Task: estimate the DD-RSH-CAM result for Bi on Sb's site in Al2SbAs (P-4m2) (an ordered alloy) (remark: this charge state isn't settled).
Answer: nearest-neighbour distance dNN of Bi (neighbour: Al), charge +1 2.69 Å and Δr(Bi) from the lattice site, q = +1 0.06 Å

Q: What does r2SCAN ΔSCF on r2SCAN+rVV10 geometries give for a Ta atom (in C8H24N4Ta; bonded to 4 N, and to 2 O of the surface) of the adsorbed product of the step O-H* + Ta(NMe2)5 → O-Ta(NMe2)4* + HNMe2 on amorphous Ta2O5 with 4.7 OH per nm² (coverage 0.79 per nm²) (remark: not checked against measurements; one small patch, and a learned potential made the glass; the surface is metastable, as it has a lower form; the product may have lower forms; less sure for a transition metal in a compound)?
A: The Ta 4f7/2 CLS relative to Ta with 5 N neighbors in gaseous Ta(N(CH3)2)5 is -0.01 eV, the initial-state part of the Ta 4f7/2 shift (relative to Ta bonded to 5 N in gaseous Ta(NMe2)5) is 0.89 eV and the final-state (screening) part of the Ta 4f7/2 shift (relative to Ta bonded to 5 N in gaseous Ta(NMe2)5) is -0.90 eV.

Task: estimate the r2SCAN+rVV10 result for a 3-atom Sn cluster on Si(100)-(2×1):H with one H on each dimer atom (lowest heaped or upright form) (remark: the heaped form may be barely stable, or a saddle).
Answer: closest Sn···Sn contact within the cluster 2.75 Å, shortest adsorbate–H(surface) distance 2.19 Å, overall charge state of the cluster from Bader charge analysis 0.22 e, sum of the Hirshfeld spin moments of the cluster atoms 0.0 μB and adhesion energy of the cluster to the support, without cluster relaxation energy (positive = attractive) 0.88 eV

Task: estimate the r2SCAN ΔSCF on r2SCAN+rVV10 geometries result for a C atom (bonded to 2 H, O and C) of intact adsorbed EtOH on bare amorphous HfO2 (coverage 0.84 per nm²) (remark: its lab check passed, but had no case like this; one small patch, and a learned potential made the glass; at best metastable, as a reacted form is lower).
Answer: C 1s core ionization energy (relative to the vacuum level of the surface with no adsorbate, calibrated using one experimental peak) 291.95 eV

Q: What does PBEsol on HSE06 geometries give for a missing Mg atom adjacent to a F dopant on an O site in rock salt MgO (charge +1, spin 1, about Cs symmetry) (remark: HSE06, which gave the structure, may spread the hole too far)?
A: The total spin-up minus spin-down population of the F atoms is 0.00 electrons, the total spin-up minus spin-down population of the Mg atoms is -0.02 electrons and the total spin-up minus spin-down population of the O atoms is 2.02 electrons.

Q: What does rev-vdW-DF2 give for an adlayer of NO on Al-terminated NiAl(100) (1.0 nm² cell) (remark: not checked against measurements; at best metastable in rev-vdW-DF2; lies above a mixture of thinner and denser layers in rev-vdW-DF2)?
A: The average adsorption energy per adsorbate at a coverage of 10.0 nm⁻² (negative if bound) is -3.40 eV.

Task: estimate the r2SCAN on r2SCAN+rVV10 geometries result for a Cl atom (bonded to 3 Co of the surface) of the adsorbed product of the step WCl5 → WCl4* + Cl* on adsorbate-free Co (0001) facet (coverage 1.19 per nm²) (remark: the program warned about the relaxation's electronic state; the product may have lower forms).
Answer: initial-state Bader charge of Cl (no core hole) -0.53 e, final-state Bader charge of Cl, including the core-hole charge -0.03 e and adsorbate Bader electron gain in the core-hole state (overstates charge transfer) 0.62

Task: estimate the DFT (r2SCAN) result for a H interstitial adjacent to a Ti dopant on a Hf site in hafnon (HfSiO4) (charge 0, C1 symmetry, local vibrational mode: the highest of 3, mainly a stretch of O-H).
Answer: Δω_harm (H→D at the defect) -926.0 cm-1, harmonic frequency ratio r = ω(H)/ω(D) for deuterium substitution of the defect's hydrogen 1.374 and harmonic wavenumber shift Δν for ¹⁸O-for-¹⁶O substitution at one oxygen atom 0.98 Å from the defect's hydrogen -10.8 cm-1

Task: estimate the DFT (r2SCAN) result for interstitial Fe diffusion in wurtzite ZnO (path: the lowest for long-range travel within one plane, charge +2) (remark: a rival form or path lies close; the supercell may bias an open shell's anisotropy; not checked against measurements).
Answer: lowest eigenvalue of the saddle-point elastic dipole tensor relative to the orientation-averaged ground state (positive for lattice expansion) 1.0 eV, intermediate principal value of the saddle-point elastic dipole tensor relative to the orientation-averaged ground state (positive = expansive) 3.1 eV and largest principal value of the saddle-point elastic dipole tensor relative to the orientationally averaged ground-state dipole tensor (positive for lattice expansion) 4.0 eV

Q: What does LC-ωPBE-D3(BJ)/SMD//B3LYP-D4 with no outer waters give for the aqueous conversion of [MoOCl2(OH)3]²⁻ (distorted octahedral, doublet) to [MoO2Cl2(OH)]²⁻ (trigonal bipyramidal, doublet) (balanced by liquid water) (remark: not checked against measurements)?
A: The standard Gibbs energy difference (products − reactants) at 25 °C is -9.5 kJ/mol.

Task: estimate the DFT (r2SCAN) result for Ge on Mg's site in MgZnO2 (Pmc21) (an ordered alloy) (remark: this charge state isn't settled).
Answer: nearest-neighbour distance dNN of Ge (neighbour: O), charge +2 1.79 Å, Δr(Ge) from the lattice site, q = +2 0.03 Å, nearest-neighbour distance dNN of Ge (neighbour: O), charge 0 1.95 Å and Δr(Ge) from the lattice site, q = 0 0.07 Å

Q: What does HSE06 on r2SCAN geometries give for an In atom (bonded to 6 O at 2.08 to 2.38 Å) in amorphous In-Ga-Zn oxide (In:Ga:Zn = 5:1:6) (defect-free, quenched sample 5) (remark: such values missed their lab check, which had only other elements; a learned potential made the glass)?
A: The ¹¹⁵In NQCC (C_Q) is 181 MHz.

Q: What does ωB97M-V/SMD//B3LYP-D4 give for the aqueous cleavage of the In-N bond of InCl2(H2O)-NHIn(OH)2(H2O) (a cluster model of InN) by F⁻ (3 further explicit waters, etchant at 1 mol/L, a path on which the metal first binds the new group) (remark: this method missed its lab check; includes the metal's uptake of water; the metal may hold too few waters; forms with a further bridge, which can be much lower, were left out)?
A: The electronic complexation energy (reactant complex minus separated reactants) is -121.2 kJ/mol, the ΔE‡_el (separated reactants → TS1, In-F bond formation) is -88.6 kJ/mol, the relative electronic energy of the intermediate with the bond uncleaved and a new ligand other than water at the metal center (separated reactants = 0) is -120.8 kJ/mol, the electronic energy of the second transition state (In–N bond breaking) with respect to the isolated reactants is -49.0 kJ/mol and the electronic energy change from the isolated reactants to the product complex is -124.8 kJ/mol.

Task: estimate the r2SCAN on r2SCAN+rVV10 geometries result for a C atom (bonded to 3 H and C; one of 2 alike) of intact adsorbed ZnEt2 on (10-10)-oriented β-Si3N4 with surface concentrations of 4.5 × 10¹⁴ NH2/cm² and 4.5 × 10¹⁴ NH/cm² (coverage 0.76 per nm²).
Answer: initial-state Bader charge of C (no core hole) 0.12 e, final-state Bader charge of C, including the core-hole charge -1.08 e, adsorbate Bader electron gain in the core-hole state (overstates charge transfer) 0.10 and range of initial-state C 1s core-level shifts among like atoms (max − min) 0.27 eV

Q: What does HSE06 on r2SCAN geometries give for an O atom (bonded to 2 Ga and 1 Zn; to 2 Ga and 2 Zn without the defect; 2.78 Å from the defect) at an O vacancy (charge +2; the missing O was bonded to 2 Ga and 1 Zn; nearest metals Zn at 2.3 Å, Ga at 2.9 Å, Ga at 2.9 Å, Zn at 3.0 Å and Zn at 3.2 Å) in a-Ga-Zn-O (cation ratio Ga:Zn = 1:5) (remark: such values missed their lab check; a learned potential made the glass; includes a lasting rearrangement of the glass)?
A: The ¹⁷O quadrupole coupling C_Q (eQV_zz/h) is 6.15 MHz.

Q: What does HISS give for a Si vacancy near the interface of Si3N4 on Si(111) (0.7 Å into the Si from interface 1, at a site bonded to 1 N + 3 Si) (remark: one site in one model; a metastable level in HSE06; a nearby site is lower; a lower state of another sort isn't counted; the defect moves or rebonds away from this site; includes a wider rearrangement of the stack; the same calculation in HSE06 missed its lab check)?
A: The E(+2/0) − EV, with EV of Si is 0.66 eV.